{"formula": "amorphous InGaZnO4 cooled from the melt at 3 K/ps", "case": "In atom (bonded to 5 O; to 4 O without the defect; 2.61 Å from the defect) at an O vacancy holding two H (charge +2; as one H on metal and a hydroxyl; the missing O was bonded to 3 In and 1 Zn; nearest metals In at 2.1 Å, In at 2.1 Å, In at 2.6 Å, Zn at 2.7 Å and Ga at 3.2 Å)", "xc": "r²SCAN", "remark": "such values missed their lab check, which had only other elements; a learned potential made the glass", "QCC C_Q for In-115 [MHz]": -354, "quadrupolar asymmetry parameter ηQ": 0.48}